We ran HSE06 (partly with r2SCAN force constants) + T-matrix and Boltzmann transport on Zn on Si's site in 4H-SiC (P63mc) (4H polytype, hexagonal (h) Si site, neutral, 2 unpaired electrons, averaged over directions) (remark: the same calculation in r2SCAN missed its lab check; leaves out scattering by the defect's spin or reorientation; rough, as its electronic state depends on the k-points) and found that its defect density required to reduce the lattice thermal conductivity by 10% at 300 K is 1.5e+18 per cm³ and its defect density required to reduce the lattice thermal conductivity by 50% at 300 K is 3.8e+19 per cm³.